Simulation summary

r2SCAN predicts that Ba5ScNb15O23F2 (space group I4mm) has a calculated density of 6.67 g/cc, an energy relative to the most stable decomposition products of 38 meV/atom, an E<sub>coh</sub> per atom of 6.61 eV atom⁻¹ and a density of states at the Fermi level of 0.21 per eV per atom.